Computed values

r²SCAN+SOC run on Sc5Pd2As (space group Fmmm), neutral Sc vacancy (11-fold site), 32-atom cell finished: density of states N(E) averaged over approximately EF ± 0.4 eV = 0.858 states/eV per atom
GGA-PBEsol run on YTi2Ru3 (space group P4/mmm) finished: elastic stiffness constant C33 = 315.2 GPa, elastic stiffness constant C44 = 60.56 GPa, Poisson's ratio (Hill) = 0.316, speed of sound (longitudinal, polycrystalline) = 5.787 km s⁻¹, isotropic aggregate VS = 3.004 km s⁻¹, elastic Debye temperature θD = 400.3 K
GGA-PBEsol run on SnGe2Si13 (space group P-42m), In substituting for Ge (site 1 of 2), 1 in 4 finished: theoretical E_gap (HOMO-LUMO) = 0.000 eV
r²SCAN run on (10-11)-oriented Sr4In2Ga surface (space group R-3m), 4.8-Å-thick slab finished: mean nearest-neighbour (NN) spacing = 3.269 Å, separation of the film's two opposite outermost atomic planes = 3.772 Å, shortest interatomic distance = 3.241 Å
HSE06 run on (1 0 0)-oriented YRhAu2 surface (space group I-4m2), 10.4-Å-thick slab finished: WF = 3.8 eV
GGA-PBEsol run on Y2ZnSb4 (space group P-4m2), neutral Zn-on-Sb antisite defect (Zn_Sb) (site 2 of 3), vs. pure elements, 28 atoms/cell (remark: doubtful) finished: E_form = 0.7 eV
HSE06 run on Sc3CoCu2 (space group P4/mmm), (110) surface, 8.9 Å film finished: WF = 3.6 eV
r²SCAN+rVV10+SOC run on BiIn3Sb2Te9 (space group Cm), 2D sheet, number of layers: 1 (remark: doubtful) finished: electron affinity = 4.8 eV
LDA run on V2CS2 (space group P-3m1), sheet, 2 layers finished: WF = 5.8 eV
DD-r²SCANH run on BaN6 (space group P2_1/m), Sr-for-Ba substitution (Sr_Ba), 1/4 substitution finished: theoretical largest spacing between adjacent energy levels near the Fermi level = 6.773 eV, theoretical E_gap (HOMO-LUMO) = 6.773 eV
HSE06 run on CdS (space group P1), neutral Cd vacancy (site 3 of 6), 36-atom cell finished: theoretical largest spacing between adjacent energy levels near the Fermi level = 1.810 eV, theoretical E_gap (HOMO-LUMO) = 0.000 eV; vs experimental value: undoped CdS (hexagonal (greenockite)): band gap = 2.42 eV (direct)
r²SCAN run on Pd2NiSn4 (space group R-3m), (10-11) surface, 10.8 Å film finished: WF = 4.5 eV
AM05 run on Ba3SrBi2S (space group Immm) (remark: doubtful) finished: hole effective mass (harmonic mean over directions) = 0.451 m_e
optPBE-vdW run on In3Te4 (space group R-3m), Ga-for-In substitution (Ga_In) (site 1 of 2), 1/12 substitution finished: density of states N(E) averaged over approximately EF ± 0.4 eV = 0.307 states/eV per atom
r²SCAN run on YTe2, film, in (100) orientation,, with a thickness of about 11 Å (remark: doubtful) finished: density of states N(E) averaged over approximately EF ± 0.2 eV = 0.367 states/eV per atom
HSE06 run on Ag2GeS3 (space group Imm2), (010) surface, 11.6 Å film finished: surface energy γ = 0.2 J m⁻²
HSE06 run on Fe2PtNi (space group R-3m), (11-20) surface, 6.5 Å film finished: theoretical energy gap = 0.0 eV
r²SCAN run on CoNi2, film, in (001) orientation,, ~10 Å thick, outermost Ni replaced by Ru finished: density of states N(E) averaged over approximately EF ± 0.2 eV = 0.842 states/eV per atom, spin polarization ratio near the Fermi energy = -64.00 %, maximum local spin moment = 2.079 μB
HSEsol run on η2-AlCu (space group C2/m), Ga-for-Cu substitution (Ga_Cu) (site 2 of 3), x_Ga = 6.67% finished: density of states N(E) averaged over approximately EF ± 0.4 eV = 0.184 states/eV per atom
r²SCAN run on beta-MoB2 (space group R-3m), Hf substituting for Mo, 1 in 8 finished: substitution energy = -0.8 eV
GGA-PBEsol run on (11-20)-oriented Ca2RhAl surface (space group R3m), 8.4-Å-thick slab (remark: doubtful) finished: density of states N(E) averaged over approximately EF ± 0.2 eV = 0.677 states/eV per atom
SevenNet-0 (machine-learned potential) run on HfNbVMoO6 (space group R3) finished: Hill shear modulus = 38.62 GPa, polycrystalline Young's modulus (Hill) = 105.8 GPa, elastic stiffness constant C11 = 188.6 GPa, elastic stiffness constant C12 = 125.3 GPa, elastic stiffness constant C13 = 108.2 GPa, elastic stiffness constant C33 = 168.8 GPa
GGA-PBEsol run on Sr2AuAg3Al4 (space group P-4m2), neutral He interstitial defect (He_i), supercell size: 30 atoms finished: density of states N(E) averaged over approximately EF ± 0.4 eV = 0.460 states/eV per atom
evGW0@PBEsol run on CdHgS2 (space group I-42d), neutral Cd-on-Hg antisite defect (Cd_Hg), supercell size: 32 atoms finished: theoretical largest spacing between adjacent energy levels near the Fermi level = 0.678 eV, theoretical E_gap (HOMO-LUMO) = 0.678 eV
GGA-PBEsol run on CsLiCu2Br4 (space group I222) finished: minimum optical phonon frequency ω_min at the Γ point (imaginary modes negative) = 14.77 cm-1
r²SCAN run on V12Ge3As (space group Fm-3) finished: ΔHf = -0.4 eV per atom
GGA-PBEsol run on PtPd2Al (space group I4/mcm), (101) surface, 11.1 Å film finished: surface energy γ = 1.8 J m⁻²
r²SCAN run on ZrWGe (space group Pnma), (100) surface, 14.0 Å film finished: theoretical energy gap = 0.0 eV
HSEsol+SOC run on Cu2GeSSe2 (space group Cmc21), (100) surface, 5.8 Å film finished: theoretical direct band gap = 2.039 eV
r²SCAN+D3(BJ) run on Pt3TeS2Se3 (space group P3m1) (remark: doubtful) finished: density of states N(E) averaged over approximately EF ± 0.4 eV = 0.211 states/eV per atom
GGA-PBEsol run on NaLiMnI4 (space group I-4) finished: elastic Debye temperature θD = 70.50 K
r²SCAN run on Ba3Ta2TiO9 (space group P-3m1), Cl-for-O substitution (Cl_O) (next to 2 Ta), 1/27 substitution finished: density of states N(E) averaged over approximately EF ± 0.4 eV = 0.268 states/eV per atom